compound & space group & system & method & remark & result \\
\hline
tetragonal perovskite PbTiO3 & - & Er substitutional on Ti (Er_Ti), on 1 of 8 sublattice sites & PBEsol+SOC & doubtful & net spin moment of the cell 3.632 μB; largest spin moment on one atom 2.881 μB; largest orbital moment on one atom, in size 3.796 μB \\
Na3Ba3PBi2 & P31m & neutral interstitial P (P_i), 27-site supercell & r2SCAN+D3(BJ) & - & net spin moment of the cell 0.976 μB; largest spin moment on one atom 0.168 μB \\
cubic perovskite BaFeO3 & - & Cs substitutional on Ba (Cs_Ba), on 1 of 8 sublattice sites & LDA & - & net spin moment of the cell 28.59 μB; largest spin moment on one atom 2.804 μB \\
ferroelectric LiNbO3 & R3c & Rh substitutional on Nb (Rh_Nb), on 1 of 8 sublattice sites & PBEsol+SOC & - & net spin moment of the cell 1.969 μB; largest spin moment on one atom 0.940 μB; largest orbital moment on one atom, in size 0.212 μB \\
orthorhombic MgSiO3 perovskite & - & As substitutional on Mg (As_Mg), on 1 of 8 sublattice sites & r2SCAN & - & net spin moment of the cell 1 μB; largest spin moment on one atom 0.290 μB \\
LiSnBr3 & R3c & Al substituting for Sn, 1 in 8 & PBEsol & - & net spin moment of the cell 1 μB; largest spin moment on one atom 0.352 μB \\
NaHF2 & Pnnm & Hg substitutional on Na (Hg_Na), on 1 of 8 sublattice sites & SCAN+rVV10 & - & net spin moment of the cell 1 μB; largest spin moment on one atom 0.500 μB \\
AmOCl & P4/nmm & neutral O vacancy (V_O), 24-site supercell & r2SCAN & - & net spin moment of the cell 50 μB; largest spin moment on one atom 6.248 μB \\
Ag2MnF6 & C2/m & Hg substitutional on Ag (Hg_Ag), on 1 of 6 sublattice sites & LDA & - & net spin moment of the cell 10 μB; largest spin moment on one atom 3.749 μB \\
A-type Y2O3 & P-3m1 & Ru substitutional on Y (Ru_Y), on 1 of 12 sublattice sites & PBEsol & - & net spin moment of the cell 1 μB; largest spin moment on one atom 0.585 μB \\
TiCoCuSn & F-43m & As substitutional on Sn (As_Sn), on 1 of 8 sublattice sites & GAM & doubtful & net spin moment of the cell 1 μB \\
HfV2O7 & Pa-3 & Re substituting for V, 1 in 8 & PBEsol & doubtful: the moment doesn't fit the electron count, so bands are partly filled on this k-mesh & net spin moment of the cell 1.812 μB; largest spin moment on one atom 0.453 μB \\
chalcopyrite CuGaSe2 & - & Hf substitutional on Ga (Hf_Ga), Hf doping level: 25% & TASK & - & net spin moment of the cell 0.959 μB; largest spin moment on one atom 0.573 μB \\
CuBC4N4 & P-43m & Zr substitutional on Cu (Zr_Cu), on 1 of 4 sublattice sites & r2SCAN+rVV10 & - & net spin moment of the cell 1 μB; largest spin moment on one atom 0.309 μB \\
In5AlAs4Sb2 & P3m1 & neutral In vacancy (V_In) (site 2 of 5), 36-site supercell & r2SCAN+D4 & doubtful: the moment doesn't fit the electron count, so bands are partly filled on this k-mesh & net spin moment of the cell 1.889 μB; largest spin moment on one atom 0.272 μB \\
NaCrSe2 & R3m & S substitutional on Se (S_Se) (site 2 of 2), on 1 of 14 sublattice sites & PBEsol & - & net spin moment of the cell 21 μB; largest spin moment on one atom 2.942 μB \\
InS & Pnnm & Fe substitutional on S (Fe_S), on 1 of 16 sublattice sites & PBEsol & doubtful: it relaxed to a cell whose proportions differ from the given one's by over 8% & net spin moment of the cell 2 μB; largest spin moment on one atom 2.161 μB \\
PtGeS2Se & C2/m & P substituting for S (2-fold site), 12.5% P & r2SCAN+rVV10 & - & net spin moment of the cell 1 μB; largest spin moment on one atom 0.445 μB \\
SrHfO3 & Cmcm & Ag substitutional on Sr (Ag_Sr) (4-fold site), on 1 of 8 sublattice sites & r2SCAN & - & net spin moment of the cell 1 μB; largest spin moment on one atom 0.331 μB \\
MoBiF6 & R-3 & neutral Mo on the Bi site (Mo_Bi), 32-site supercell & r2SCAN & - & net spin moment of the cell 15 μB; largest spin moment on one atom 2.058 μB \\
GaAl2Te3 & C2/m & Cd substitutional on Al (Cd_Al) (next to 1 Al and 3 Te), on 1 of 12 sublattice sites & r2SCAN & doubtful: the moment doesn't fit the electron count, so bands are partly filled on this k-mesh & net spin moment of the cell 0.750 μB; largest spin moment on one atom 0.146 μB \\
GaAl6P6As & R3m & neutral Al vacancy (V_Al) (site 3 of 6), 42-site supercell & r2SCAN & - & net spin moment of the cell 3 μB; largest spin moment on one atom 0.409 μB \\
Mg4HfSnO8 & F-43m & Sb substituting for Sn, 1 in 4 & MS-PBEl & - & net spin moment of the cell 0.926 μB; largest spin moment on one atom 0.153 μB \\
KCuTe & P63/mmc & Zn substitutional on Cu (Zn_Cu), on 1 of 8 sublattice sites & r2SCAN+rVV10 & doubtful: the moment doesn't fit the electron count, so bands are partly filled on this k-mesh & net spin moment of the cell 0.778 μB; largest spin moment on one atom 0.131 μB \\